Compound & Space group & System & Theory & Remark & Result & measured \\
\hline
rhombohedral BeTiO$_3$ & R3c & - & HSE06 hybrid DFT & - & computed band gap 4.18 eV & - \\
monoclinic CaMg$_2$Ga$_2$N$_4$ & Cm & - & r2SCAN, of the electrons alone, at long wavelengths & - & refractive index 2.332; birefringence 0.073 & - \\
cubic Cs$_2$LuCuBr$_6$ & Fm$\bar{3}$m & - & r2SCAN meta-GGA & - & formation energy -1.74 eV per atom & - \\
orthorhombic Sr$_2$SnSe$_4$ & Ama2 & temperature: 300 & Boltzmann equation in PET-OMAD, on a structure that the potential relaxed and DFT didn't & - & share of the lattice thermal conductivity that is tunnelling between modes at 300 K by the Boltzmann equation in a learned potential 39 %; share of the heat-carrying phonons' scattering that is by four-phonon collisions at 300 K by the Boltzmann equation in a learned potential 13 %; free path beyond which half of the heat is carried at 300 K by the Boltzmann equation in a learned potential 3.2 nm & - \\
monoclinic K$_3$MoO$_3$(PO$_4$) & C2/m & - & r2SCAN meta-GGA & - & net magnetic moment 0.00 μB per atom & - \\
Lu5YNiCu3 & P4mm & - & r2SCAN meta-GGA & - & volume 21.2 Å³ per atom & - \\
Ta3NbN6 & Cmm2 & - & r2SCAN meta-GGA & - & density 11.69 g/cm³; energy above competing phases 70 meV/atom; cohesive energy 7.12 eV/atom; states at Fermi level 0.21 per eV per atom & - \\
orthorhombic UO$_3$ & Immm & - & r2SCAN+D4 & - & formation energy -3.15 eV per atom & UO3 (δ, ReO3 structure, Pm-3m): formation enthalpy -1213.5 kJ/mol, or -3.1443 eV/atom (298 K) \\
triclinic NaVWO$_6$ & P$\bar{1}$ & - & r2SCAN meta-GGA & - & volume 12.9 Å³ per atom & - \\
orthorhombic Na$_2$RuONBr$_5$ & Pmn2$_1$ & - & HSE06 hybrid DFT & - & computed least direct gap 3.14 eV & - \\
CuBeAl & Imma & - & r2SCAN meta-GGA & - & net magnetic moment 0.00 μB per atom & - \\
trigonal Bi$_2$Si$_2$Se$_3$I$_2$ & P$\bar{3}$m1 & - & r2SCAN+D4 & - & formation energy -0.31 eV per atom & - \\
cubic Ca$_2$AuGe & Fm$\bar{3}$m & - & r2SCAN meta-GGA & - & density 6.17 g/cm³; energy above competing phases 76 meV/atom; cohesive energy 3.60 eV/atom; states at Fermi level 0.46 per eV per atom & - \\
LuIr2B2 & I4/mmm & wavelength: 633, thickness: 10 & PBEsol, for the best-conducting or the mean polarisation & above a zero of ε1 at 2.86 eV that is too damped to count & energy of the lowest plasmon for the best-conducting or the mean polarisation 17.61 eV & - \\
orthorhombic PdF$_4$ & Fdd2 & - & r2SCAN meta-GGA & - & computed least direct gap 1.31 eV & - \\
tetragonal SrAg$_4$In$_2$ & I4/mmm & - & r2SCAN meta-GGA & - & density 8.15 g/cm³; energy above competing phases 46 meV/atom; states at Fermi level 0.32 per eV per atom & - \\
hexagonal MgTaN$_2$ & P6$_3$/mmc & - & r2SCAN meta-GGA & - & formation energy -1.30 eV per atom & - \\
LiBiF4 & P21/c & - & r2SCAN meta-GGA & - & computed least direct gap 4.61 eV & - \\
monoclinic RhTe$_2$ & C2/m & - & DFT (PBEsol) & - & phonon-limited resistivity at 300 K along the best direction 17.80 μΩ cm; ratio of the highest to the lowest resistivity by direction 5.65; phonon-limited resistivity at 77 K by Ziman's formula 4.40 μΩ cm; rise of the phonon-limited resistivity with temperature at 300 K 0.357 % per K; Drude lifetime of the electrons at 300 K 35.2 fs; plasma energy in PBEsol 2.30 eV & - \\
tetragonal BaNbO$_2$N & P4mm & - & r2SCAN+rVV10 & - & formation energy -2.59 eV per atom & - \\
cubic Ag$_3$AuSe$_2$ & I4$_1$32 & - & r2SCAN+rVV10 & - & density 9.16 g/cm³; energy above competing phases -17 meV/atom; cohesive energy 3.25 eV/atom & density 9.05 g/cm³ (fischesserite, calculated from X-ray cell) \\
monoclinic NiCr$_2$Se$_2$S$_2$ & C2/m & - & HSE06 hybrid DFT & - & largest atomic moment 2.93 μB; magnetisation 0.00 T; lead of parallel spins over the best other order -29 meV per magnetic atom & - \\
BaTeF6 & Fdd2 & - & HSE06 hybrid DFT & - & computed band gap 7.12 eV & - \\
B-V$_2$O$_5$ & C2/c & - & r2SCAN+rVV10 & - & lowest optical vibration 111 cm⁻¹; highest vibration at Γ, with the longitudinal shift 1009 cm⁻¹ & - \\